Relaxed structures from a DFT study of Re on Al's site at the 1/2⟨110⟩ 60° dislocation in Al (Fm-3m)

They can include metastable forms and reference structures, such as a clean host or a free molecule. Learned potentials proposed many of the starting structures, and made any amorphous part.

The defect in the dipole's cell (Al629Re), relaxed in PBEsol with the first 420 atoms held:
630
Lattice="43.3893 0 -0.7098 1.2841 27.7781 0.7352 0 0 8.5178" pbc="T T T"
Al 42.283 10.453 -0.291
Al 39.009 12.646 -0.262
Al 27.617 3.15 -0.191
Al 22.583 3.271 -0.233
Al 24.313 5.518 -0.17
Al 40.767 8.048 -0.192
Al 37.442 10.248 -0.186
Al 36.067 0.99 -0.058
Al 32.639 3.179 -0.118
Al 37.671 3.33 -0.068
Al 29.294 5.449 -0.14
Al 34.268 5.519 -0.109
Al 39.254 5.678 -0.104
Al 26.018 7.792 -0.125
Al 30.944 7.769 -0.119
Al 21.109 7.94 -0.125
Al 35.867 7.873 -0.133
Al 41.154 1.187 -0.003
Al 42.734 3.523 -0.03
Al 2.209 8.272 0.344
Al 3.698 10.674 0.251
Al 0.896 5.864 0.652
Al 2.873 1.386 0.794
Al 4.491 3.717 0.83
Al 39.265 24.295 0.781
Al 44.328 24.488 0.819
Al 40.845 26.63 0.753
Al 41.233 19.77 0.943
Al 42.745 22.14 0.854
Al 8.019 1.49 0.991
Al 42.991 15.171 1.014
Al 39.718 17.365 1.043
Al 18.273 1.177 1.109
Al 13.153 1.408 1.09
Al 9.747 3.768 1.118
Al 6.125 5.994 1.135
Al 41.42 12.756 1.096
Al 38.171 14.949 1.142
Al 25.104 3.194 1.203
Al 20.053 3.373 1.179
Al 14.944 3.61 1.175
Al 21.814 5.596 1.242
Al 43.195 8.152 1.166
Al 39.868 10.345 1.187
Al 36.594 12.546 1.214
Al 33.527 0.907 1.316
Al 30.129 3.143 1.265
Al 35.153 3.246 1.332
Al 26.805 5.466 1.262
Al 31.78 5.468 1.298
Al 36.758 5.592 1.316
Al 16.768 5.804 1.251
Al 41.759 5.77 1.322
Al 11.492 6.012 1.274
Al 28.48 7.762 1.299
Al 33.406 7.808 1.298
Al 23.559 7.853 1.292
Al 18.676 8.045 1.302
Al 38.322 7.954 1.264
Al 13.914 8.303 1.338
Al 35.008 10.167 1.269
Al 38.609 1.086 1.392
Al 40.196 3.424 1.367
Al 9.278 8.399 1.398
Al 15.6 10.571 1.396
Al 17.28 12.84 1.433
Al 10.841 10.766 1.463
Al 12.485 13.056 1.479
Al 14.131 15.335 1.505
Al 9.285 15.421 1.545
Al 2.543 26.828 1.519
Al 4.59 8.361 1.597
Al 6.091 10.733 1.584
Al 7.673 13.087 1.55
Al 4.438 15.35 1.617
Al 1.169 17.57 1.647
Al 6.042 17.709 1.586
Al 10.927 17.733 1.557
Al 2.744 19.945 1.594
Al 12.593 20.028 1.586
Al 7.667 20.05 1.58
Al 4.342 22.299 1.57
Al 14.298 22.302 1.631
Al 9.317 22.37 1.6
Al 5.97 24.639 1.578
Al 7.621 26.969 1.622
Al 2.851 12.971 1.67
Al 16.026 24.549 1.694
Al 10.992 24.67 1.651
Al 12.698 26.944 1.728
Al 1.298 10.569 1.763
Al 17.784 26.762 1.766
Al 1.9 3.621 2.147
Al 38.295 26.529 2.14
Al 0.314 1.288 2.159
Al 3.465 5.945 2.217
Al 41.802 24.394 2.223
Al 43.389 26.731 2.198
Al 5.437 1.463 2.298
Al 43.678 19.864 2.326
Al 40.24 22.048 2.268
Al 7.12 3.751 2.441
Al 43.83 12.869 2.449
Al 42.132 17.473 2.403
Al 38.805 19.665 2.425
Al 15.714 1.298 2.523
Al 10.59 1.477 2.476
Al 42.283 10.453 2.548
Al 40.58 15.061 2.495
Al 27.617 3.15 2.649
Al 22.583 3.271 2.606
Al 17.508 3.488 2.596
Al 12.357 3.721 2.583
Al 40.767 8.048 2.648
Al 39.009 12.646 2.577
Al 32.639 3.179 2.722
Al 29.294 5.449 2.7
Al 24.312 5.518 2.669
Al 34.268 5.519 2.73
Al 19.304 5.694 2.663
Al 39.254 5.678 2.736
Al 14.176 5.92 2.684
Al 8.78 6.023 2.666
Al 26.018 7.792 2.714
Al 30.943 7.769 2.72
Al 21.109 7.94 2.714
Al 35.867 7.873 2.706
Al 16.274 8.166 2.736
Al 37.442 10.248 2.653
Al 36.067 0.99 2.781
Al 41.154 1.187 2.837
Al 37.671 3.33 2.771
Al 42.734 3.523 2.809
Al 11.592 8.408 2.785
Al 17.988 10.436 2.791
Al 13.221 10.698 2.846
Al 6.946 8.365 2.88
Al 8.466 10.761 2.934
Al 14.886 12.964 2.875
Al 10.078 13.096 2.929
Al 11.711 15.399 2.942
Al 5.264 13.044 3.023
Al 6.861 15.402 2.995
Al 3.602 17.651 3.031
Al 8.484 17.739 2.988
Al 13.367 17.689 2.969
Al 5.204 20.01 3.003
Al 15.051 19.967 3.008
Al 10.131 20.057 3.002
Al 1.852 22.226 2.984
Al 6.83 22.35 3.002
Al 11.806 22.353 3.037
Al 3.457 24.572 2.968
Al 8.481 24.676 3.034
Al 5.082 26.911 2.983
Al 3.698 10.674 3.091
Al 2.017 15.271 3.087
Al 13.506 24.626 3.097
Al 10.161 26.978 3.105
Al 2.209 8.272 3.184
Al 15.237 26.868 3.173
Al 0.896 5.864 3.491
Al 2.873 1.386 3.633
Al 39.265 24.295 3.62
Al 40.845 26.63 3.592
Al 4.491 3.717 3.669
Al 42.745 22.14 3.694
Al 44.328 24.488 3.658
Al 8.019 1.49 3.83
Al 41.233 19.77 3.782
Al 18.273 1.177 3.948
Al 13.153 1.408 3.929
Al 41.42 12.756 3.935
Al 42.991 15.171 3.853
Al 39.718 17.365 3.882
Al 25.104 3.194 4.042
Al 20.053 3.373 4.018
Al 14.944 3.61 4.014
Al 9.747 3.768 3.958
Al 6.125 5.994 3.974
Al 43.195 8.152 4.005
Al 39.868 10.345 4.027
Al 38.171 14.949 3.981
Al 30.129 3.143 4.105
Al 26.805 5.466 4.102
Al 31.78 5.468 4.137
Al 21.814 5.596 4.082
Al 16.768 5.804 4.09
Al 11.492 6.012 4.114
Al 28.48 7.762 4.138
Al 33.406 7.808 4.137
Al 23.559 7.853 4.131
Al 18.676 8.045 4.142
Al 38.322 7.954 4.104
Al 35.008 10.167 4.108
Al 36.594 12.546 4.053
Al 33.527 0.907 4.155
Al 38.609 1.086 4.231
Al 35.153 3.246 4.171
Al 40.196 3.424 4.206
Al 36.758 5.592 4.155
Al 41.759 5.77 4.161
Al 13.914 8.303 4.177
Al 9.278 8.399 4.238
Al 15.6 10.571 4.235
Al 10.841 10.766 4.302
Al 17.28 12.84 4.272
Al 12.485 13.056 4.318
Al 14.131 15.335 4.344
Al 4.59 8.361 4.436
Al 6.091 10.733 4.423
Al 7.673 13.087 4.389
Al 9.285 15.421 4.384
Al 6.042 17.709 4.425
Al 10.927 17.733 4.397
Al 2.744 19.945 4.433
Al 12.593 20.028 4.425
Al 7.667 20.05 4.419
Al 4.342 22.299 4.409
Al 9.317 22.37 4.44
Al 5.97 24.639 4.417
Al 2.543 26.828 4.358
Al 2.851 12.971 4.509
Al 4.438 15.35 4.456
Al 1.169 17.57 4.487
Al 14.298 22.302 4.47
Al 16.026 24.549 4.533
Al 10.992 24.67 4.49
Al 7.621 26.969 4.461
Al 1.298 10.569 4.602
Al 17.784 26.762 4.605
Al 12.698 26.944 4.567
Al 0.314 1.288 4.998
Al 1.9 3.621 4.986
Al 38.295 26.529 4.98
Al 43.389 26.731 5.037
Al 5.437 1.463 5.137
Al 3.465 5.945 5.056
Al 40.24 22.048 5.107
Al 41.802 24.394 5.062
Al 42.132 17.473 5.243
Al 43.678 19.864 5.165
Al 10.59 1.477 5.316
Al 7.12 3.751 5.281
Al 43.83 12.869 5.289
Al 40.58 15.061 5.334
Al 38.805 19.665 5.265
Al 15.714 1.298 5.362
Al 22.583 3.271 5.445
Al 17.508 3.488 5.436
Al 12.357 3.721 5.422
Al 42.283 10.453 5.387
Al 39.009 12.646 5.417
Al 27.617 3.15 5.488
Al 29.294 5.449 5.539
Al 24.312 5.518 5.508
Al 19.304 5.694 5.502
Al 14.176 5.92 5.523
Al 8.78 6.023 5.506
Al 35.867 7.873 5.545
Al 40.767 8.048 5.487
Al 37.442 10.248 5.493
Al 36.067 0.99 5.62
Al 32.639 3.179 5.561
Al 37.671 3.33 5.61
Al 42.734 3.523 5.648
Al 34.268 5.519 5.57
Al 39.254 5.678 5.575
Al 26.018 7.792 5.553
Al 30.944 7.769 5.56
Al 21.109 7.94 5.553
Al 16.274 8.166 5.576
Al 11.592 8.408 5.624
Al 17.988 10.436 5.63
Al 41.154 1.187 5.676
Al 6.946 8.365 5.72
Al 13.221 10.698 5.685
Al 14.886 12.964 5.714
Al 8.466 10.761 5.773
Al 10.078 13.096 5.768
Al 6.861 15.402 5.835
Al 11.711 15.399 5.781
Al 8.484 17.739 5.827
Al 13.367 17.689 5.809
Al 5.204 20.01 5.842
Al 15.051 19.967 5.847
Al 10.131 20.057 5.841
Al 1.852 22.226 5.823
Al 6.83 22.35 5.841
Al 3.457 24.572 5.807
Al 5.082 26.911 5.823
Al 3.698 10.674 5.93
Al 5.264 13.044 5.863
Al 2.017 15.271 5.926
Al 3.602 17.651 5.871
Al 11.806 22.353 5.877
Al 13.506 24.626 5.936
Al 8.481 24.676 5.873
Al 10.161 26.978 5.945
Al 2.209 8.272 6.023
Al 15.237 26.868 6.012
Al 0.896 5.864 6.33
Al 40.845 26.63 6.432
Al 2.873 1.386 6.472
Al 4.491 3.717 6.508
Al 42.745 22.14 6.533
Al 39.265 24.295 6.459
Al 44.328 24.488 6.497
Al 41.233 19.77 6.622
Al 8.019 1.49 6.669
Al 42.991 15.171 6.692
Al 39.718 17.365 6.722
Al 18.273 1.177 6.787
Al 13.153 1.408 6.769
Al 9.747 3.768 6.797
Al 6.125 5.994 6.814
Al 43.195 8.152 6.845
Al 41.42 12.756 6.775
Al 38.171 14.949 6.82
Al 30.129 3.143 6.944
Al 25.104 3.194 6.882
Al 20.053 3.373 6.858
Al 14.944 3.61 6.853
Al 26.805 5.466 6.941
Al 21.814 5.596 6.921
Al 16.768 5.804 6.929
Al 38.322 7.954 6.943
Al 35.008 10.167 6.948
Al 39.868 10.345 6.866
Al 36.594 12.546 6.893
Al 33.527 0.907 6.995
Al 35.153 3.246 7.01
Al 40.196 3.424 7.046
Al 31.78 5.468 6.976
Al 36.758 5.592 6.995
Al 41.759 5.77 7
Al 11.493 6.012 6.953
Al 28.48 7.762 6.977
Al 33.406 7.808 6.976
Al 23.559 7.853 6.971
Al 18.676 8.045 6.981
Al 13.914 8.303 7.016
Al 38.609 1.086 7.071
Al 9.278 8.399 7.077
Al 15.6 10.571 7.074
Al 10.841 10.766 7.142
Al 17.28 12.84 7.112
Al 7.673 13.087 7.228
Al 12.485 13.056 7.157
Al 14.131 15.335 7.183
Al 9.285 15.421 7.223
Al 10.927 17.733 7.236
Al 4.342 22.299 7.248
Al 2.543 26.828 7.197
Al 4.59 8.361 7.275
Al 6.091 10.733 7.262
Al 2.851 12.971 7.348
Al 4.438 15.35 7.295
Al 1.169 17.57 7.326
Al 6.042 17.709 7.265
Al 2.744 19.945 7.273
Al 12.593 20.028 7.264
Al 7.667 20.05 7.258
Al 14.298 22.302 7.31
Al 9.317 22.37 7.279
Al 5.97 24.639 7.256
Al 10.992 24.67 7.33
Al 7.621 26.969 7.301
Al 1.298 10.569 7.442
Al 16.026 24.549 7.372
Al 17.784 26.762 7.445
Al 12.698 26.944 7.406
Al 0.314 1.288 7.838
Al 1.9 3.621 7.826
Al 38.295 26.529 7.819
Al 3.465 5.945 7.895
Al 40.24 22.048 7.947
Al 41.802 24.394 7.901
Al 43.389 26.731 7.876
Al 5.437 1.463 7.977
Al 43.678 19.864 8.005
Al 7.12 3.751 8.12
Al 43.83 12.869 8.128
Al 42.132 17.473 8.082
Al 38.805 19.665 8.104
Al 15.714 1.298 8.202
Al 10.59 1.477 8.155
Al 40.58 15.061 8.174
Al 17.508 3.488 8.275
Al 12.357 3.721 8.262
Al 19.304 5.694 8.341
Al 8.78 6.023 8.345
Al 14.176 5.92 8.362
Al 16.274 8.166 8.415
Al 11.592 8.408 8.464
Al 17.988 10.436 8.47
Al 13.221 10.698 8.524
Al 6.946 8.365 8.559
Al 8.466 10.761 8.613
Al 14.886 12.964 8.553
Al 10.078 13.096 8.607
Al 11.711 15.399 8.621
Al 13.367 17.689 8.648
Al 3.457 24.572 8.647
Al 5.264 13.044 8.702
Al 6.861 15.402 8.674
Al 3.602 17.651 8.71
Al 8.484 17.739 8.667
Al 5.204 20.01 8.681
Al 15.051 19.967 8.687
Al 10.131 20.057 8.68
Al 1.852 22.226 8.663
Al 6.83 22.35 8.681
Al 11.806 22.353 8.716
Al 8.481 24.676 8.713
Al 5.082 26.911 8.662
Al 2.017 15.271 8.766
Al 13.506 24.626 8.776
Al 10.161 26.978 8.784
Al 15.237 26.868 8.852
Al 25.915 0.867 -0.268
Al 20.831 1.06 -0.306
Al 30.976 0.844 -0.154
Al 34.175 12.465 -0.156
Al 27.683 10.088 -0.1
Al 32.569 10.109 -0.124
Al 22.815 10.217 -0.081
Al 29.323 12.4 -0.086
Al 30.956 14.721 -0.091
Al 24.491 12.495 -0.046
Al 26.136 14.813 -0.02
Al 28.825 23.983 0.313
Al 23.642 24.225 0.293
Al 32.522 21.827 0.395
Al 25.467 26.388 0.368
Al 30.57 26.307 0.483
Al 34.12 24.11 0.654
Al 35.739 26.435 0.672
Al 37.715 21.956 0.815
Al 23.382 0.944 1.128
Al 36.396 19.551 1.108
Al 28.444 0.831 1.202
Al 34.912 17.149 1.21
Al 25.245 10.131 1.332
Al 30.125 10.083 1.312
Al 31.746 12.418 1.308
Al 33.354 14.771 1.276
Al 30.122 17.078 1.347
Al 20.392 10.316 1.353
Al 26.904 12.423 1.353
Al 22.072 12.589 1.391
Al 28.54 14.725 1.364
Al 23.719 14.847 1.427
Al 27.022 19.308 1.423
Al 31.627 19.448 1.405
Al 18.942 15.12 1.469
Al 25.369 17.084 1.477
Al 20.632 17.4 1.508
Al 15.804 17.612 1.541
Al 22.375 19.676 1.557
Al 17.508 19.882 1.585
Al 29.817 21.769 1.617
Al 24.423 21.886 1.596
Al 19.296 22.127 1.639
Al 26.254 24.048 1.719
Al 21.095 24.341 1.704
Al 28.014 26.32 1.818
Al 22.9 26.526 1.776
Al 31.481 24.049 1.891
Al 33.163 26.354 2.02
Al 35.148 21.873 2.105
Al 36.71 24.2 2.157
Al 20.829 1.062 2.533
Al 37.315 17.25 2.535
Al 25.915 0.863 2.573
Al 35.762 14.848 2.628
Al 30.981 0.845 2.686
Al 27.684 10.092 2.744
Al 32.568 10.109 2.714
Al 34.174 12.467 2.682
Al 30.937 14.745 2.746
Al 32.503 17.087 2.706
Al 34 19.456 2.69
Al 22.812 10.211 2.76
Al 29.324 12.406 2.755
Al 24.484 12.484 2.796
Al 19.675 12.715 2.833
Al 26.131 14.746 2.827
Al 27.753 17.054 2.847
Al 21.333 14.992 2.872
Al 16.545 15.236 2.908
Al 23.005 17.259 2.908
Al 18.228 17.511 2.948
Al 29.27 19.417 2.898
Al 24.762 19.505 2.943
Al 19.956 19.782 2.995
Al 27.1 21.688 2.98
Al 21.836 22.024 3.048
Al 16.79 22.225 3.058
Al 23.672 24.206 3.122
Al 18.554 24.449 3.121
Al 32.486 21.817 3.225
Al 28.827 24.008 3.153
Al 25.468 26.386 3.212
Al 20.338 26.649 3.189
Al 30.573 26.301 3.322
Al 34.119 24.1 3.493
Al 35.732 26.432 3.509
Al 37.718 21.953 3.652
Al 36.396 19.546 3.945
Al 28.443 0.829 4.04
Al 23.382 0.944 3.971
Al 34.91 17.146 4.04
Al 31.748 12.418 4.141
Al 33.35 14.773 4.113
Al 25.245 10.129 4.172
Al 30.124 10.08 4.152
Al 20.392 10.317 4.192
Al 26.904 12.417 4.203
Al 22.073 12.59 4.237
Al 28.542 14.72 4.213
Al 30.113 17.08 4.223
Al 31.626 19.441 4.247
Al 23.72 14.847 4.27
Al 18.943 15.12 4.311
Al 25.374 17.088 4.277
Al 20.635 17.402 4.354
Al 15.802 17.612 4.382
Al 27.009 19.344 4.414
Al 22.377 19.677 4.405
Al 17.508 19.882 4.425
Al 24.407 21.892 4.443
Al 29.81 21.775 4.451
Al 19.299 22.127 4.473
Al 21.09 24.347 4.537
Al 26.254 24.03 4.563
Al 22.901 26.528 4.607
Al 31.472 24.035 4.737
Al 28.012 26.307 4.664
Al 35.164 21.87 4.938
Al 33.162 26.349 4.856
Al 36.715 24.199 4.996
Al 25.915 0.861 5.415
Al 20.832 1.06 5.373
Al 37.312 17.252 5.372
Al 30.975 0.84 5.523
Al 34.175 12.466 5.521
Al 35.764 14.848 5.467
Al 32.53 17.073 5.538
Al 34.008 19.45 5.522
Al 27.683 10.085 5.585
Al 32.569 10.108 5.553
Al 22.817 10.216 5.6
Al 29.324 12.394 5.598
Al 24.492 12.491 5.64
Al 30.953 14.721 5.585
Al 19.676 12.719 5.673
Al 26.139 14.807 5.669
Al 21.34 15.002 5.714
Al 16.542 15.235 5.747
Al 27.776 17.104 5.731
Al 23.046 17.285 5.745
Al 18.226 17.511 5.789
Al 29.287 19.475 5.8
Al 24.767 19.581 5.839
Al 19.953 19.78 5.834
Al 27.072 21.664 5.879
Al 21.797 22.042 5.885
Al 16.792 22.223 5.897
Al 28.813 23.967 6.005
Al 23.638 24.229 5.954
Al 18.549 24.452 5.959
Al 20.333 26.653 6.027
Al 32.574 21.831 6.064
Al 25.472 26.378 6.051
Al 30.565 26.298 6.157
Al 34.142 24.117 6.328
Al 35.745 26.439 6.348
Al 37.716 21.955 6.493
Al 23.381 0.944 6.808
Al 36.395 19.551 6.785
Al 28.439 0.827 6.88
Al 34.914 17.144 6.884
Al 25.248 10.133 7.009
Al 30.128 10.077 6.991
Al 20.393 10.319 7.032
Al 31.751 12.416 6.985
Al 26.905 12.451 7.038
Al 33.364 14.765 6.953
Al 30.195 17.027 7.033
Al 22.077 12.599 7.074
Al 28.545 14.751 7.051
Al 23.734 14.872 7.106
Al 18.945 15.124 7.148
Al 25.41 17.196 7.138
Al 31.653 19.441 7.079
Al 20.652 17.406 7.189
Al 15.801 17.611 7.22
Re 27.032 19.314 7.173
Al 22.374 19.694 7.242
Al 17.505 19.881 7.265
Al 29.993 21.83 7.31
Al 24.319 21.944 7.296
Al 19.292 22.131 7.316
Al 26.238 24.019 7.397
Al 21.077 24.353 7.381
Al 22.895 26.528 7.45
Al 28.01 26.293 7.5
Al 31.539 24.087 7.579
Al 33.183 26.368 7.696
Al 35.15 21.873 7.782
Al 36.707 24.198 7.836
Al 37.312 17.252 8.212
Al 35.766 14.848 8.309
Al 32.537 17.071 8.391
Al 34.005 19.457 8.37
Al 19.675 12.718 8.511
Al 21.338 15.001 8.544
Al 27.781 17.091 8.48
Al 29.296 19.46 8.511
Al 16.541 15.235 8.586
Al 23.042 17.284 8.586
Al 18.226 17.51 8.624
Al 24.774 19.556 8.582
Al 27.069 21.651 8.612
Al 19.952 19.78 8.674
Al 21.799 22.037 8.736
Al 16.792 22.223 8.737
Al 18.55 24.451 8.8
Al 20.334 26.65 8.87
